1. In<sub>3</sub>PS<sub>3</sub>(121) surface [Pmn2<sub>1</sub>]: r2SCAN+rVV10 (remark: perhaps lowered by a distortion) surface energy 0.7 J m-2